Computed values

| Crystal | Method | d(C–H) at the transition state for the bond being cleaved [Å] | ν_imag of the transition state (magnitude, slab frozen) [cm-1] | q_Bader(ads) at the TS [e] | ΔE_ZPE‡ for the forward reaction [eV] |
|---|---|---|---|---|---|
| loss of one H atom from adsorbed CH₂C(O)CHCO to the Rh(100) surface, leaving CHC(O)CHCO* and H* | rev-vdW-DF2 | 1.59 | 807 | -0.96 | -0.17 |